When a neutral N atom on Si's site in 4H-SiC(0001) surface covered with H atoms (0.98 nm² supercell) is calculated with r²SCAN+rVV10 (remark: includes a rearrangement of the surface; the dopant has lost some of that site's bonds; charges from the smooth valence density), the Bader charge of the N atom (in the top atomic layer) is -0.99 e and the Bader charge of the N atom (in the third atomic layer) is -0.75 e.